DFT results

Ga2InBP4 [Pm]
functional: SCAN
theoretical band gap: 0.59 eV

yttrium monoaluminate [#160]
functional: rSCAN
effective mass of electrons: 0.71 mₑ

ordered W<sub>0.5</sub>Mo<sub>0.5</sub>Co<sub>3</sub> [#187]
functional: PET-OMat-S (machine-learned potential)
lowest q = 0 optical phonon frequency ν<sub>opt</sub> (minus sign if imaginary): 119.6 cm^-1

NiAs-type manganese monoselenide [#194], ε<sub>biax</sub> = +2% in the (0001) plane
functional: r2SCAN
maximum local spin moment: 4.309 μB

VPd3Ni2SiGe2 [Pm]
functional: PBE
magnetic moment: 0.15 Bohr magnetons per atom

AlBP<sub>2</sub> [#187]
functional: PBE+D3
average volume per atom: 21.2 Å3/atom

Ti<sub>2</sub>PtPdSi<sub>4</sub> [#6], at 7.5 GPa
functional: PBE
theoretical band gap: 0.00 eV

TaNbCN [#156]
functional: r2SCAN
remark: without LO-TO splitting
highest optical phonon frequency at Γ: 676 cm^-1

cubic strontium tin oxide
functional: PBEsol
lowest q = 0 optical phonon frequency ν<sub>opt</sub> (minus sign if imaginary): 60.26 cm^-1
average high-frequency dielectric constant: 4.304
n<sub>∞</sub> (orientational average): 2.075
optical anisotropy Δn (n<sub>e</sub> − n<sub>o</sub>): 0.000

ordered Cd<sub>0.5</sub>Zn<sub>0.5</sub>S [#8], uniaxially strained by +1% along [001]
functional: Stillinger-Weber (force field)
average volume per atom: 22.3 Å3/atom

α-Zr [P63/mmc]
functional: PBEsol
N(E) within ~0.2 eV of E<sub>F</sub>: 1.010 states/eV per atom

Co<sub>2</sub>ZrSi<sub>2</sub> [#139]
functional: r2SCAN
N(E) within ~0.2 eV of E<sub>F</sub>: 0.425 states/eV per atom